Computed values

bilayer of α-In2Se3 (fourfold side up) on α-In2Se3 (fourfold side down) in AbBcA AcBbA stacking, 0.5 GPa pressure applied perpendicular to the layers, first letter is the lowest site, anion sites in capitals
functional: HSE06-D3(BJ) on r2SCAN+rVV10 geometries
remark: not checked against measurements; a layer's own planes slip at some shifts, so it may keep its form only by symmetry; sensitive to the layer spacing, which this method didn't relax
energy (enthalpy) relative to AbBcA BaCcB stacking: 195.80 meV per unit cell